{"formula": "CsPO3", "sg": "P21/c", "xc": "r²SCAN with spin–orbit coupling", "magnitude of the valence-band spin splitting [meV]": 0.00, "k-linear spin-splitting coefficient of the valence band [eV Å]": 0.00, "conduction-electron spin splitting [meV]": 0.00, "CB spin-splitting coefficient α [eV Å]": 0.00}
{"formula": "LuInI6", "sg": "No. 5", "xc": "r²SCAN with spin–orbit coupling", "magnitude of the valence-band spin splitting [meV]": 5, "k-linear spin-splitting coefficient of the valence band [eV Å]": 0.15, "conduction-electron spin splitting [meV]": 59}
{"formula": "C11H10N2", "sg": "No. 2", "xc": "r²SCAN with spin–orbit coupling", "magnitude of the valence-band spin splitting [meV]": 0.00, "k-linear spin-splitting coefficient of the valence band [eV Å]": 0.00, "conduction-electron spin splitting [meV]": 0.00, "CB spin-splitting coefficient α [eV Å]": 0.00}
{"formula": "TiS3", "sg": "No. 63", "xc": "r²SCAN with spin–orbit coupling", "magnitude of the valence-band spin splitting [meV]": 0.00, "k-linear spin-splitting coefficient of the valence band [eV Å]": 0.00, "conduction-electron spin splitting [meV]": 0.00, "CB spin-splitting coefficient α [eV Å]": 0.00}
{"formula": "CaC2", "sg": "No. 139", "xc": "r²SCAN with spin–orbit coupling", "magnitude of the valence-band spin splitting [meV]": 0.00, "k-linear spin-splitting coefficient of the valence band [eV Å]": 0.00, "conduction-electron spin splitting [meV]": 0.00, "CB spin-splitting coefficient α [eV Å]": 0.00}
{"formula": "Tl2PbCr2O8", "sg": "No. 166", "xc": "r²SCAN with spin–orbit coupling", "magnitude of the valence-band spin splitting [meV]": 0.00, "k-linear spin-splitting coefficient of the valence band [eV Å]": 0.00, "conduction-electron spin splitting [meV]": 0.00, "CB spin-splitting coefficient α [eV Å]": 0.00}
{"formula": "NaTlZnF6", "sg": "No. 163", "xc": "r²SCAN with spin–orbit coupling", "magnitude of the valence-band spin splitting [meV]": 0.00, "k-linear spin-splitting coefficient of the valence band [eV Å]": 0.00, "conduction-electron spin splitting [meV]": 0.00, "CB spin-splitting coefficient α [eV Å]": 0.00}
{"formula": "Cs2Ca(CO3)2", "sg": "No. 166", "xc": "r²SCAN with spin–orbit coupling", "magnitude of the valence-band spin splitting [meV]": 0.00, "k-linear spin-splitting coefficient of the valence band [eV Å]": 0.00, "conduction-electron spin splitting [meV]": 0.00, "CB spin-splitting coefficient α [eV Å]": 0.00}
{"formula": "TlTaOCl4", "sg": "No. 5", "xc": "r²SCAN with spin–orbit coupling", "magnitude of the valence-band spin splitting [meV]": 0.00, "conduction-electron spin splitting [meV]": 0.00, "CB spin-splitting coefficient α [eV Å]": 0.07}
{"formula": "BiPSe4", "sg": "No. 15", "xc": "r²SCAN with spin–orbit coupling", "magnitude of the valence-band spin splitting [meV]": 0.00, "k-linear spin-splitting coefficient of the valence band [eV Å]": 0.00, "conduction-electron spin splitting [meV]": 0.00, "CB spin-splitting coefficient α [eV Å]": 0.00}
{"formula": "NaBe2AsH2", "sg": "No. 11", "xc": "r²SCAN with spin–orbit coupling", "magnitude of the valence-band spin splitting [meV]": 0.00, "k-linear spin-splitting coefficient of the valence band [eV Å]": 0.00, "conduction-electron spin splitting [meV]": 0.00, "CB spin-splitting coefficient α [eV Å]": 0.00}
{"formula": "magnetoplumbite-type PbAl12O19", "xc": "r²SCAN with spin–orbit coupling", "magnitude of the valence-band spin splitting [meV]": 0.00, "k-linear spin-splitting coefficient of the valence band [eV Å]": 0.00, "conduction-electron spin splitting [meV]": 0.00, "CB spin-splitting coefficient α [eV Å]": 0.00}
{"formula": "C12H20MgN2", "sg": "No. 2", "xc": "r²SCAN with spin–orbit coupling", "magnitude of the valence-band spin splitting [meV]": 0.00, "k-linear spin-splitting coefficient of the valence band [eV Å]": 0.00, "conduction-electron spin splitting [meV]": 0.00, "CB spin-splitting coefficient α [eV Å]": 0.00}
{"formula": "C32H26F10N2O4", "sg": "No. 2", "xc": "r²SCAN with spin–orbit coupling", "magnitude of the valence-band spin splitting [meV]": 0.00, "k-linear spin-splitting coefficient of the valence band [eV Å]": 0.00, "conduction-electron spin splitting [meV]": 0.00, "CB spin-splitting coefficient α [eV Å]": 0.00}
{"formula": "arsenopyrite-type FeSbS", "xc": "r²SCAN with spin–orbit coupling", "magnitude of the valence-band spin splitting [meV]": 0.00, "k-linear spin-splitting coefficient of the valence band [eV Å]": 0.00, "conduction-electron spin splitting [meV]": 0.00, "CB spin-splitting coefficient α [eV Å]": 0.00}
{"formula": "AgAl3As2Se2", "sg": "No. 115", "xc": "r²SCAN with spin–orbit coupling", "magnitude of the valence-band spin splitting [meV]": 0.00, "conduction-electron spin splitting [meV]": 0.00}